Simulation summary

Formula; Space group; System; Functional; Remark; Result
a-InGaZnO4 (cooling rate 270 K/ps); -; "Zn atom (bonded to 4 O; 3.55 Å from the defect) at an O vacancy (charge +2; the missing O was bonded to 1 In and 2 Zn; nearest metals Zn at 2.6 Å, Zn at 2.7 Å, In at 3.1 Å, Zn at 3.5 Å and Ga at 3.6 Å)"; LAK on r2SCAN geometries; "such values missed their lab check; a learned potential made the glass; includes a lasting rearrangement of the glass"; ⁶⁷Zn quadrupole coupling C_Q (eQV_zz/h) 24.6 MHz
bare TiN(111), ending in Ti; -; -; PBEsol on r2SCAN+rVV10 geometries; -; workfunction 4.68 eV
polar orthorhombic HfO2; Pca21; Sr_Hf defect, ground-state configuration in each charge state; DD-r2SCAN; not checked against measurements; "lowest principal elastic dipole moment at charge 0 (positive sign: defect expands the lattice) 16.8 eV; middle principal value of the elastic dipole tensor Pij at q = 0 (positive = expands the crystal) 19.1 eV; highest principal component of the elastic dipole tensor, P_max (charge state 0, positive for expansion of the host) 26.5 eV"
one molecule of H2S on a pristine free-standing double layer of hexagonal SiO2; -; -; rev-vdW-DF2 on r2SCAN+rVV10 geometries; "r2SCAN+rVV10 missed its lab check on the few such cases measured; partly strain, at r2SCAN+rVV10's lattice constant"; "energy at the top of the permeation barrier, measured from the gas-phase level 2.01 eV; through-plane migration barrier (physisorbed state → TS) 2.16 eV; overall translocation barrier relative to the in-pore binding site 1.62 eV"
amorphous In-Ga-Zn oxide (In:Ga:Zn = 1:1:2); -; "O atom (bonded to 2 In and 3 Zn; to 2 In and 2 Zn without the defect; 3.77 Å from the defect) at interstitial H (charge -1; as H on metal; nearest metals Zn at 1.5 Å, In at 2.0 Å, In at 3.3 Å, Zn at 3.6 Å and In at 3.7 Å)"; r2SCAN meta-GGA; "such values missed their lab check; a learned potential made the glass; usually not the lowest form at this charge; includes a lasting rearrangement of the glass"; "nuclear quadrupole coupling constant C_Q of ¹⁷O 3.45 MHz; quadrupolar asymmetry parameter ηQ 0.41"
gas-phase dissociation Ga(EtCp)Me⁺ → Ga(EtCp)⁺ + CH3; -; -; ωB97M-V//ωB97X-D3(BJ); not checked against measurements; dissociation energy at 0 K 2.91 eV
bare Ru(0001); -; "O atom (in C5O5W; bonded to C, and to Ru of the surface; O-C 1.21 Å, O-surface Ru 2.28 Å) of reacted W(CO)6 (split into C5O5W (on Ru) and CO (on Ru)), coverage 0.99 per nm²"; PBEsol ΔSCF on r2SCAN+rVV10 geometries; "its lab check passed, but had no case like this; other products may be lower"; binding energy of the O 1s photoemission line (zero at the Fermi level, calibrated using one measured line) 531.43 eV
diamond cubic Si; -; Au_Si defect, defect charge -1, carrier-phonon scattering not included; r2SCAN + T-matrix and Boltzmann transport; "this method missed its lab check on dopants that give free carriers; rough, as its electronic state depends on the k-points; sensitive to a small gap between the defect's levels"; "critical defect density nc for a 10% loss of lattice thermal conductivity (LTC) at 300 K 8.2e+17 per cm³; critical defect density nc for a 50% loss of lattice thermal conductivity (LTC) at 300 K 2.3e+19 per cm³"
bare Mo(110); -; "TaCl5 adsorbed on a full inhibitor layer of (dimethylamino)trimethylsilane (bound by SiMe3(NMe2) → SiC5H14N* + ½ H2; 2.0 per nm²), 1.54 nm² cell, gas at 10 Pa"; transition-state theory on r2SCAN+rVV10; "not checked against measurements; with estimated vibrations"; log10 of the equilibrium fractional coverage by the intact molecule at 400 °C, ignoring reactions -6.1
gas-phase bond fission of CF2ClI yielding CF2I + Cl; -; -; r2SCAN-D4//ωB97X-D3(BJ); not checked against measurements; BDE at 0 K 3.23 eV
amorphous Al2O3 with 7.2 OH per nm²; -; "reaction C4H10O3P* + H* → C4H10 + HO3P* at a full inhibitor layer of butylphosphonic acid (bound by BuPO3H2 + OH* → PC4H10O3* + H2O; 5.4 per nm²), 1.11 nm² cell"; transition-state theory on HSE06-D3(BJ)//r2SCAN+rVV10; "r2SCAN+rVV10 missed its lab check on layers' densities and losses; a higher saddle may lie on the way; one patch of a glass that a learned potential made; other bonds change too; the slab has a lower form; with estimated vibrations"; log10[k₊ (s⁻¹)] for the forward reaction at 250 °C -20.5
FeSi-type RuSi; P213; H_Si defect; HSE06 hybrid DFT; "an unsure finite-size correction; may be too deep; a less sure level; a charge may not be stable; this method missed its lab check on levels"; "no-phonon line energy for electron trapping by the defect in charge state -2 0.50 eV; lattice relaxation energy for electron capture by the -2 charge state 0.07 eV; emission peak energy for radiative electron capture in charge state -2 0.43 eV; spectral width of the emission at T = 300 K (e⁻ capture, initial q = -2) 0.14 eV"
4H-SiC; -; Li_C defect, 4H phase, k site of the C sublattice, net charge +3, off-center relaxation of Li to a vacancy–interstitial-type geometry, N_def = 1 x 10^20 cm^-3, no phonon scattering by free electrons or holes; PBEsol (partly with r2SCAN force constants) + T-matrix and Boltzmann transport; "the same calculation in r2SCAN missed its lab check on dopants that give free carriers; the defect's scattering is probably a little low; from a small supercell, whose images affect the defect strongly"; "average phonon-defect scattering rate at 2 THz due to force-constant changes only 0.84 ns⁻¹; average phonon-defect scattering rate at 3 THz due to force-constant changes only 110 ns⁻¹; average phonon-defect scattering rate at 4 THz due to force-constant changes only 37 ns⁻¹; average phonon-defect scattering rate at 6 THz due to force-constant changes only 140 ns⁻¹; average phonon-defect scattering rate at 8 THz due to force-constant changes only 120 ns⁻¹; average phonon-defect scattering rate at 12 THz due to force-constant changes only 150 ns⁻¹"